Calculations on ScSiSe$_3$ (P$\bar{3}$1m, no. 162) with r2SCAN+D3(BJ) yield an E$_{form}$ of -1.23 eV per atom.

Calculations on Zr$_4$MoN$_5$ (R$\bar{3}$m, no. 166) with WC (remark: doubtful: it includes the strain energy of another functional's geometry) yield an E$_{form}$ of -1.83 eV per atom.

With PBEsol, we obtain for Mn$_3$PtNi$_2$ (Pmma, no. 51) an E$_{form}$ of -0.02 eV per atom.

With optPBE-vdW, we obtain for Y$_3$MnAl$_3$Sn$_2$ (P$\bar{6}$2m, no. 189) an E$_{form}$ of -0.54 eV per atom.

Calculations on RuFe$_8$ (I4/mmm, no. 139) with TM (remark: doubtful: it includes the strain energy of another functional's geometry) yield an E$_{form}$ of 0.19 eV per atom.

With HSE06+D3(BJ), we obtain for C$_{12}$H$_{12}$Cl$_4$CuN$_2$ (P$\bar{1}$, no. 2) an E$_{form}$ of -0.21 eV per atom.

Calculations on InLaPd$_2$ (R$\bar{3}$m, no. 166) with r2SCAN yield an E$_{form}$ of -0.84 eV per atom.

Calculations on Zn6Te5Se (I222) with MACE-MPA-0 (machine-learned potential) yield an E$_{form}$ of -0.37 eV per atom.